Computed values

compound	functional	remark	result
reaction In(CH3)3(g) + SiH4(g) → In(SiH3)(CH3)2(g) + CH4(g)	ωB97M-V//ωB97X-D3(BJ)	not checked against measurements	enthalpy change of the reaction at 298 K -46.6 kJ mol⁻¹; Gibbs free energy of reaction at 100 °C and 1 bar -46.7 kJ mol⁻¹; Gibbs free energy of reaction at 200 °C and 1 bar -46.5 kJ mol⁻¹; Gibbs free energy of reaction at 300 °C and 1 bar -46.3 kJ mol⁻¹; Gibbs free energy of reaction at 400 °C and 1 bar -46.0 kJ mol⁻¹
gas-phase reaction ReO3Me + H2O → ReO3(OH) + CH4	ωB97M-V//PBE0-D3(BJ)	not checked against measurements	reaction enthalpy ΔHr at T = 298 K -46.3 kJ mol⁻¹; Gibbs free energy of reaction at 298 K and 1 bar -47 kJ mol⁻¹; Gibbs free energy of reaction at 500 K and 1 bar -46 kJ mol⁻¹; Gibbs free energy of reaction at 700 K and 1 bar -46 kJ mol⁻¹